| Compound | Space group | System | Method | Remark | Result |
|---|---|---|---|---|---|
| V2TiMoS8 | Pmm2 | Cd substitutional on vanadium (site 2 of 2), 1 in 4 | DFT-LDA | - | N(E) within ~0.4 eV of E_F 0.645 states/eV per atom; spin polarization near E_F 10.10 %; M_tot per cell 2.382 μB; highest spin moment of any atom 0.857 μB |
| BaTeSe2(001) slab | C2/c | 3.6 Å film | MGGAC | - | EA 3.2 eV |
| Ti8N4O | P-4m2 | Cl substitutional on N (site 2 of 3), 1 in 8 | DFT-LDA | - | N(E) within ~0.4 eV of E_F 0.650 states/eV per atom |
| ordered Ta0.5Nb1.5C | Pmn21 | - | DFT-LDA | doubtful: it includes the strain energy of another functional's geometry | enthalpy of formation -0.6 eV/atom |
| ordered Hf0.25Ti0.75Se2 | P-3m1 | - | DFT-LDA | - | N(E) within ~0.4 eV of E_F 0.336 states/eV per atom |
| Ti3InN(100) slab | C2/m | 17.7 Å film | WC | doubtful: it includes the strain energy of another functional's geometry | specific surface energy 1.8 J m-2 |
| TaVW4 | P4/mmm | neutral Ta-on-vanadium antisite defect, 24-atom cell, from the pure elements | HSE06 hybrid DFT | doubtful: it includes the strain energy of another functional's geometry | formation energy 0.1 eV |
| RbSr2TaO5 | Immm | (010) surface, 6.2 Å film | r2SCAN+D3(BJ)-ATM | - | specific surface energy 1.1 J m-2 |
| CsGaBiH | P3m1 | neutral vacancy on the Cs sublattice, 36-atom cell, from the pure elements | HSE06 hybrid DFT | doubtful: it includes the strain energy of another functional's geometry | formation energy 2.2 eV |
| Zr4Ir3PtGa2Al2 | Imm2 | - | DFT (PBEsol) | - | enthalpy of formation -0.8 eV/atom |
| V3W3Mo2 | Immm | (100) surface, 7.7 Å film | r2SCAN+rVV10+SOC | - | E_vac − E_F 4.1 eV |
| Fe2Ni9Cu | P4/mmm | neutral H interstitial, 48-atom cell, from the pure elements | DFT (PBEsol) | - | formation energy -0.2 eV |